First-principles data

Compound & Space group & System & Functional & Remark & Result \\
\hline
wurtzite AlN & P63mc & Ga on Al's site next to Li on Al's site, charge +1, spin 3/2, about Cs symmetry, nucleus: N with 2 Al at 1.89 Å, 1 Ga at 1.96 Å and 1 Li at 2.08 Å, 3.48 Å from the atom with the most spin & r2SCAN on HSE06 geometries & in a test radical the isotropic part was over 25% off the all-electron value & isotropic ¹⁴N hfcc 13.0 MHz; ¹⁴N anisotropic hyperfine constant b (A∥ = a + 2b) 10.2 MHz \\
wurtzite gallium mononitride & - & complex formed by fluorine incorporated on the nitrogen sublattice and lithium incorporated on the gallium sublattice, charge +1, spin 1/2, about Cs symmetry, nucleus: N with 3 Ga at 1.94 to 1.95 Å and 1 Li at 2.37 Å, with the most spin & PBEsol on HSE06 geometries & - & isotropic ¹⁴N hfcc 14.8 MHz; ¹⁴N anisotropic hyperfine constant b (A∥ = a + 2b) 22.3 MHz; e²Qq/h (¹⁴N) 1.81 MHz; integrated spin magnetization in the atom's Voronoi volume 0.486 electrons \\
cubic boron nitride & F-43m & complex formed by carbon incorporated on the boron sublattice and a boron-site vacancy, charge +1, spin 3/2, about Cs symmetry, nucleus: N with 1 C at 1.45 Å and 2 B at 1.56 Å, 2.82 Å from the atom with the most spin & DD-PBE0 on HSE06 geometries & - & isotropic ¹⁴N hfcc 18.0 MHz; ¹⁴N anisotropic hyperfine constant b (A∥ = a + 2b) 7.32 MHz; e²Qq/h (¹⁴N) 2.37 MHz; integrated spin magnetization in the atom's Voronoi volume 0.397 electrons \\